Compound  Case  Theory  Remark  IR band intensity per simulation cell (sum over both field directions parallel to the surface) [km/mol]
otherwise H-terminated Si(001)-2×1  band of the Si-Cl stretch of Cl bonded to Si (one mode per cell) at the reacting site after the step BCl3(g) → BCl2* + Cl* (at the two atoms of one dimer (bare Si and bare Si)), 2.4 nm² cell  DFT (PBEsol)  not checked against measurements; the product may have lower forms; rough, from few k-points  17